formula  system  theory  remark  E(+1/-1) − Ev, 1L-MoS₂ [eV]  transition level below conduction band of monolayer MoS2 (+1/-1) [eV]  thermodynamic transition level ε(+1/-1) relative to the valence band maximum of amorphous HfO₂ [eV]  CTL (+1/-1) depth below the a-HfO₂ CBM [eV]
an O dangling bond (backed by two Hf) near the interface of amorphous HfO2 on monolayer MoS2  1.2 Å into the amorphous HfO2 from interface 1  HSE06+D3(BJ)  one site in one model; the glass itself may hold the carrier; this method missed its lab check  0.29  1.83  1.11  4.44